## Sn4GeSi9 (Cm, No. 8)
DFT-r2SCAN results
electronic density of states near the Fermi level (within about 0.4 eV): 0.156 states/eV per atom

## Ti6V6MnCu2 (Fmmm)
r²SCAN+rVV10 results
electronic density of states near the Fermi level (within about 0.4 eV): 1.154 states/eV per atom

## Rh3Bi2S2 (I2_13, No. 199), Br_{S} center, 1 in 8
optB88-vdW results
electronic density of states near the Fermi level (within about 0.4 eV): 0.514 states/eV per atom

## ordered In0.5Ga1.5NAs (Pm, No. 6), As_{N}⁰ center (next to 3 Ga and 1 In), 32-atom cell
DFT-r2SCAN results
electronic density of states near the Fermi level (within about 0.4 eV): 0.066 states/eV per atom

## Mg8YZn4 (I4/mmm, No. 139)
DFT (LDA) results
electronic density of states near the Fermi level (within about 0.4 eV): 0.329 states/eV per atom

## TiTaNb6 (Amm2), neutral Ta vacancy, 32-atom cell
DFT-HSE06 results
electronic density of states near the Fermi level (within about 0.4 eV): 1.039 states/eV per atom

## YBiSe (P4/nmm, No. 129)
WC results
remark: doubtful: the k-mesh, or the interpolation on it, may be too coarse
electronic density of states near the Fermi level (within about 0.4 eV): 0.145 states/eV per atom

## YMn2Ga2C (P4/mmm, No. 123)
DFT-r2SCAN results
electronic density of states near the Fermi level (within about 0.4 eV): 0.387 states/eV per atom
electron spin polarization in an energy window around E_F: 25.84 %
maximum site-projected spin moment: 2.846 μB

## Sr3CaAl8 (P3m1), neutral N interstitial, 36-atom cell
DFT (LDA) results
electronic density of states near the Fermi level (within about 0.4 eV): 0.486 states/eV per atom

## Pt5Cu3 (P1, No. 1), Zn_{Pt} center (site 4 of 5), 1 in 15
DFT-HSE06 results
electronic density of states near the Fermi level (within about 0.4 eV): 0.509 states/eV per atom

## La3Pd2Si2N3 (I4/mmm), Ga substituting for Si, 1 in 10
N12 results
electronic density of states near the Fermi level (within about 0.4 eV): 0.368 states/eV per atom

## Ti2NbAl9 (Immm, No. 71)
DFT-HSE06 results
electronic density of states near the Fermi level (within about 0.4 eV): 0.288 states/eV per atom

## V8Rh (I4/mmm, No. 139), Hf_{V} center (next to 8 V), 1 in 24
DFT-PBEsol results
electronic density of states near the Fermi level (within about 0.4 eV): 1.108 states/eV per atom

## Y3AuAl3Si2 (P31m, No. 157)
rMS-RPBEl results
electronic density of states near the Fermi level (within about 0.4 eV): 0.435 states/eV per atom

## Ti6NO (R-3)
DFT-HSE06 results
electronic density of states near the Fermi level (within about 0.4 eV): 0.374 states/eV per atom

## A15 Nb3Si (Pm-3n), Sb substituting for Nb, 1 in 24
DFT-HSE06 results
electronic density of states near the Fermi level (within about 0.4 eV): 0.615 states/eV per atom

## Mg3Pt12Ge (P4/mmm, No. 123), Ge_{Pt}⁰ center (site 2 of 5), 32-atom cell
DFT-r2SCAN results
electronic density of states near the Fermi level (within about 0.4 eV): 0.610 states/eV per atom

## HfFePd6 (P6_3/mmc, No. 194), V_{Hf}⁰ center, 32-atom cell
MS-B86bl results
electronic density of states near the Fermi level (within about 0.4 eV): 0.755 states/eV per atom
electron spin polarization in an energy window around E_F: -14.91 %
M_tot per cell: 17.33 μB
maximum site-projected spin moment: 3.520 μB

## Co6GaAl5 (Cmmm, No. 65), V_{Co}⁰ center (next to 6 Al and 2 Ga), 36-atom cell
DFT-r2SCAN results
remark: doubtful: the average over energy may be far from the value at the Fermi level itself, and can even change the other way
electronic density of states near the Fermi level (within about 0.4 eV): 0.382 states/eV per atom

## Ti2Rh9Cu (P4/mmm, No. 123), H_{i}⁰ center, 48-atom cell
optPBE-vdW results
electronic density of states near the Fermi level (within about 0.4 eV): 0.915 states/eV per atom

## NbW2S3Se3 (P3m1), neutral W vacancy (site 2 of 2), 36-atom cell
r²SCAN+SOC results
remark: doubtful: the cells may differ in a second way, such as a distortion that only some of them made, so their differences needn't come from the stated change
electronic density of states near the Fermi level (within about 0.4 eV): 0.434 states/eV per atom

## TiAl2 (Pmmn), neutral Ti vacancy, 24-atom cell
DFT-r2SCAN results
electronic density of states near the Fermi level (within about 0.4 eV): 0.660 states/eV per atom

## Mn3Pd4Zn (I4/mmm, No. 139), V_{Mn}⁰ center (next to 4 Mn and 8 Pd), 32-atom cell
N12 results
electronic density of states near the Fermi level (within about 0.4 eV): 0.453 states/eV per atom
electron spin polarization in an energy window around E_F: -1.47 %
M_tot per cell: 4.582 μB
maximum site-projected spin moment: 3.838 μB

## MnCd6 (Cmcm, No. 63)
DFT-r2SCAN results
electronic density of states near the Fermi level (within about 0.4 eV): 0.420 states/eV per atom
electron spin polarization in an energy window around E_F: -26.75 %
maximum site-projected spin moment: 3.967 μB

## Ba2SrRuO6 (I4/m, No. 87)
DFT-HSE06 results
remark: not the ground state
electronic density of states near the Fermi level (within about 0.4 eV): 0.046 states/eV per atom
electron spin polarization in an energy window around E_F: 90.51 %
maximum site-projected spin moment: 1.178 μB

## BaAuGe (P6_3/mmc, No. 194), V_{Ge}⁰ center, 24-atom cell
DFT-PBEsol results
electronic density of states near the Fermi level (within about 0.4 eV): 0.656 states/eV per atom

## SnGe5Si8 (R3m, No. 160), V_{Si}⁰ center (site 8 of 8), 42-atom cell
GFN1-xTB (tight binding) results
remark: doubtful: a label or description may not fit the structure that was computed
electronic density of states near the Fermi level (within about 0.4 eV): 0.226 states/eV per atom

## Zr6IrSb2 (P31m, No. 157), Zr_{Sb}⁰ center, 27-atom cell
DFT-r2SCAN results
electronic density of states near the Fermi level (within about 0.4 eV): 0.847 states/eV per atom

## HfTa5W6 (C2/m), neutral Ta vacancy (site 1 of 3), 24-atom cell
DFT-PBEsol results
electronic density of states near the Fermi level (within about 0.4 eV): 0.939 states/eV per atom

## YAuSi (P6_3mc, No. 186), V_{Au}⁰ center, 24-atom cell
optB88-vdW results
electronic density of states near the Fermi level (within about 0.4 eV): 0.441 states/eV per atom

## ZrAuZn4 (P6/mmm, No. 191), Hf_{Zr} center, 1 in 6
DFT-HSE06 results
electronic density of states near the Fermi level (within about 0.4 eV): 0.327 states/eV per atom

## RuIrO4 (Cmmm), neutral O interstitial, 24-atom cell
HISS results
electronic density of states near the Fermi level (within about 0.4 eV): 0.236 states/eV per atom